Simulation summary

formula	symmetry	system	theory	remark	result
Cd2ZnSe3	Imm2	antisite selenium on the zinc sublattice	DD-RSH-CAM	-	(−1/−2) double acceptor level above the valence band 2.02 eV; (−1/−2) double acceptor level below the conduction band 0.21 eV
holmium tantalate	C2/c	missing tantalum atom	HSE06	4f levels left out	(0/−1) acceptor level above the valence band 2.14 eV; (0/−1) acceptor level below the conduction band 3.58 eV; (−1/−2) double acceptor level above the valence band 2.52 eV; (−1/−2) double acceptor level below the conduction band 3.20 eV
Sb2TeSe2	R3m	missing antimony atom, site 3a at 0 0 0.21	HSE06	-	(0/−1) acceptor level above the valence band 0.00 eV; (0/−1) acceptor level below the conduction band 0.64 eV; (−1/−2) double acceptor level above the valence band 0.00 eV; (−1/−2) double acceptor level below the conduction band 0.64 eV; (−2/−3) triple acceptor level above the valence band 0.01 eV; (−2/−3) triple acceptor level below the conduction band 0.63 eV
La2AgP2O	C2/m	chlorine atom occupying an oxygen lattice site, in the growth that favours it most	r²SCAN with HSE06 band edges	further charges may be stable	formation energy (EF = Eg/2) 1.88 eV
Sr3MgPtO6	R-3c	(01-12)-oriented surface, outermost layer O, subsurface SrMg and, on the other side, outermost layer O, subsurface Sr	r2SCAN	-	average surface energy 1.50 J/m2; occupied surface-state level above the bulk VBM 0.13 eV; offset of the empty surface band minimum below the bulk CBM 2.07 eV; mean surface stress (fxx + fyy)/2 (tension positive) -0.4 N/m
wurtzite GaN	P63mc	O on N's site next to Sc on Ga's site	HSE06	shallow levels aren't counted	only thermodynamically stable charge state 1 e
MgGeTeO6	P-31c	antimony atom occupying a tellurium lattice site, in equilibrium with the phases into which the crystal would decompose	r²SCAN with HSE06 band edges	further charges may be stable	formation energy (EF = Eg/2) 1.40 eV
ZnAlSbTe	R3m	hydrogen interstitial	r²SCAN+rVV10 with HSE06 band edges	-	(+1/−1) transition level above the valence band 0.83 eV; (+1/−1) transition level below the conduction band 1.22 eV
bixbyite indium(III) oxide	-	complex formed by an oxygen self-interstitial and a tungsten atom occupying an indium lattice site	r2SCAN	-	metastable (+3/+2) triple donor level above the valence band 0.32 eV; metastable (+2/+1) double donor level above the valence band 0.25 eV
CoNi7Si8	P-1	(01-1) surface, ending in Si over Ni, Ni, Si, Ni, Si, Si and Ni and, on the other side, ending in Ni over Si, Si and Ni	r2SCAN	-	average surface energy 2.05 J/m2; mean surface stress (fxx + fyy)/2 (tension positive) 2.2 N/m
CoSbS3	Pnma	antisite antimony on the cobalt sublattice, in the growth that favours it most	r²SCAN with HSE06 band edges	further charges may be stable	formation energy (EF = Eg/2) 0.66 eV
YRh4Ga2Al	R-3m	(10-11)-oriented surface, outermost layer Rh, subsurface Al	r2SCAN	-	WF 4.08 eV